When gaseous W(CO)5(PH3)⁻ (doublet, in loosely held pieces, anion of: pentacarbonyl(phosphine)tungsten) is calculated with ωB97X-D3(BJ), the net Hirshfeld charge on the W atom is -0.04 e and the unpaired spin population on tungsten from Hirshfeld analysis is 0.27.